Computed values

Ti3Mn3SiAs2 in P-62m, P substituting for As, 1 in 6; PBEsol+DMFT; largest persistent d-electron local moment in the paramagnet: 1.438 Bohr magnetons; maximum equal-time d-shell moment: 2.432 Bohr magnetons
L12 Ni$_{3}$Ge, Au at the Ni position, 16.7% Au; PBEsol+DMFT; largest persistent d-electron local moment in the paramagnet: 0.067 Bohr magnetons; maximum equal-time d-shell moment: 1.009 Bohr magnetons
CoAlGe in P4/nmm, Sn substituting for Ge, 1 in 8; PBEsol+DMFT; largest persistent d-electron local moment in the paramagnet: 0.273 Bohr magnetons; maximum equal-time d-shell moment: 1.354 Bohr magnetons
(101) MnTa$_{4}$Si surface in P4/mcc, No. 124, 3.9 Å film; PBEsol+DMFT; largest persistent d-electron local moment in the paramagnet: 0.459 Bohr magnetons; maximum equal-time d-shell moment: 2.007 Bohr magnetons; quasiparticle mass renormalisation: 1.148
dolomite-type MnB$_{2}$SnO$_{6}$; PBEsol+DMFT; largest persistent d-electron local moment in the paramagnet: 4.873 Bohr magnetons; maximum equal-time d-shell moment: 4.885 Bohr magnetons
NiCo$_{2}$Y$_{3}$ in P4/mmm, No. 123; PBEsol+DMFT; largest persistent d-electron local moment in the paramagnet: 0.530 Bohr magnetons; maximum equal-time d-shell moment: 1.505 Bohr magnetons; quasiparticle mass renormalisation: 1.906
Hf2CrN3 in Immm, neutral H interstitial, 30-atom cell; PBEsol+DMFT; largest persistent d-electron local moment in the paramagnet: 2.449 Bohr magnetons; maximum equal-time d-shell moment: 2.883 Bohr magnetons
cobalt(II) telluride (CoTe) in P4/nmm, No. 129, atomically thin sheet, 1 layer; PBEsol+DMFT; largest persistent d-electron local moment in the paramagnet: 0.277 Bohr magnetons; maximum equal-time d-shell moment: 1.461 Bohr magnetons; quasiparticle mass renormalisation: 1.388